DFT results

| formula | symmetry | case | method | remark | result |
|---|---|---|---|---|---|
| Sc2SbTe(110) | P4/mmm, No. 123 | 8.7-Å-thick slab | LDA | doubtful | density of states within about 0.2 eV of the Fermi level 0.484 states/eV per atom |
| Rh3BSn | I4/mcm, No. 140 | - | r²SCAN-L | - | density of states within about 0.2 eV of the Fermi level 0.387 states/eV per atom |
| Rh4Pd | Immm, No. 71 | - | vdW-DF3-opt1 | - | density of states within about 0.2 eV of the Fermi level 1.484 states/eV per atom |
| Hf2Ni2Ga | - | (101) slab, approximately 12 Å thick, indexed in the ordered unit cell, with Co on the outermost Ni sites | r2SCAN | - | density of states within about 0.2 eV of the Fermi level 0.714 states/eV per atom |
| Ti4CP2N | P-3m1 | - | HSEsol | - | density of states within about 0.2 eV of the Fermi level 0.338 states/eV per atom |
| LaScPt2Zn(100) | I-4m2, No. 119 | 4.1-Å-thick slab | r2SCAN | - | density of states within about 0.2 eV of the Fermi level 0.768 states/eV per atom |
| Heusler ScPd2Sn | Fm-3m | (110) surface, 4.6 Å film | HSE06 | - | density of states within about 0.2 eV of the Fermi level 0.385 states/eV per atom |
| YPd2Zn4(100) | P42/mnm, No. 136 | 3.7-Å-thick slab | TASK | doubtful | density of states within about 0.2 eV of the Fermi level 0.488 states/eV per atom |
| Ta2Se | P4/nmm, No. 129 | freestanding sheet, 2-layer stack | HSE06+D3(BJ) | - | density of states within about 0.2 eV of the Fermi level 0.551 states/eV per atom |
| Pt5Al | Cmmm | - | HSE06 | - | density of states within about 0.2 eV of the Fermi level 0.582 states/eV per atom |
| TaWMoSe6 | Cm, No. 8 | freestanding sheet, 2-layer stack | rVV10 | - | density of states within about 0.2 eV of the Fermi level 0.471 states/eV per atom |
| Y2Pt6Al | C2/m, No. 12 | - | r²SCAN-L | - | density of states within about 0.2 eV of the Fermi level 0.433 states/eV per atom |
| Ru6Pt | R-3m, No. 166 | - | optB88-vdW | - | density of states within about 0.2 eV of the Fermi level 1.121 states/eV per atom |
| UOs2(10-10) | P63/mmc, No. 194 | 9.3-Å-thick slab | r2SCAN | - | density of states within about 0.2 eV of the Fermi level 1.858 states/eV per atom |
| MoPd12(001) | Im-3, No. 204 | 11.0-Å-thick slab | r²SCAN+SOC | - | density of states within about 0.2 eV of the Fermi level 0.966 states/eV per atom |
| Ru3PtGeSi3 | - | (110) slab, ~11 Å thick | EV93 | - | density of states within about 0.2 eV of the Fermi level 0.334 states/eV per atom |
| MgHfPtPd | F-43m | (110) surface, 9.1 Å film | r²SCAN+SOC | doubtful | density of states within about 0.2 eV of the Fermi level 0.588 states/eV per atom |
| Hf4NiGe(100) | I422, No. 97 | 9.7-Å-thick slab | PBEsol | - | density of states within about 0.2 eV of the Fermi level 1.153 states/eV per atom |
| Co5Pt4Ni4(100) | I4/m, No. 87 | 9.2-Å-thick slab | PBEsol | - | density of states within about 0.2 eV of the Fermi level 1.210 states/eV per atom; spin polarisation near the Fermi level -71.16 %; largest spin moment on one atom 2.004 μB |
| AgCuAu2Sn2 | Immm | (001) surface, 20.3 Å film | LDA (VWN) | doubtful | density of states within about 0.2 eV of the Fermi level 0.426 states/eV per atom |
| Mg5Cu(10-10) | P-62m, No. 189 | 18.4-Å-thick slab | HSE06 | - | density of states within about 0.2 eV of the Fermi level 0.333 states/eV per atom |
| SrCaSi4 | I-4m2, No. 119 | - | HSE06 | - | density of states within about 0.2 eV of the Fermi level 0.234 states/eV per atom |
| Au2Cu3 | - | (001) slab, ~15 Å thick | HSE06 | - | density of states within about 0.2 eV of the Fermi level 0.219 states/eV per atom |
| Y5SiSe4(100) | I4/m, No. 87 | 13.6-Å-thick slab | LDA | doubtful | density of states within about 0.2 eV of the Fermi level 0.495 states/eV per atom |